formula & space group & functional & remark & ΔH$_f$ [eV atom⁻¹] \\
\hline
ordered Sc$_{0.4}$In$_{0.4}$Al$_{0.1}$Ga$_{0.1}$N & Pm, No. 6 & r²SCAN & doubtful: it includes the strain energy of another functional's geometry & -0.94 \\
ClCsFH & Ima2, No. 46 & GGA-PBEsol & - & -1.86 \\
BrMgNiP & Pmm2, No. 25 & GGA-PBEsol & - & -0.37 \\
C$_3$Ni$_7$Zn$_5$ & Pmma, No. 51 & GGA-PBE & - & 0.10 \\
ordered Ga$_{0.6}$Al$_{0.4}$P & R3m, No. 160 & PBE+D4 & doubtful: it includes the strain energy of another functional's geometry & -0.50 \\
NbO$_6$Sr$_2$Ti & P4/mmm, No. 123 & r²SCAN & doubtful & -3.33 \\
ordered AlP$_{0.25}$As$_{0.75}$ & Amm2, No. 38 & PET-OMat-S (machine-learned potential) & - & -0.51 \\
Ge$_3$O$_8$Zr & C222, No. 21 & GGA-PBEsol & - & -2.08 \\